DFT results

| Crystal | Space group | Functional | Result |
|---|---|---|---|
| cubic Co4NiTa | No. 216 | r²SCAN | V/N 11.9 Å^3/atom |
| tetragonal SnZn2Ti | No. 123 | r²SCAN | D_calc 7.458 g/cm³; average nearest-neighbor distance 2.845 Å; a 4.024 Å; unit-cell parameter c 4.089 Å; Zn-site bond length averaged over the 12 nearest neighbours 2.861 Å |
| orthorhombic MgCd3S4 | No. 38 | HISS | calculated minimum direct band gap 3.026 eV |
| NbNiSi | P63mc | r²SCAN | formation enthalpy -0.58 eV atom⁻¹ |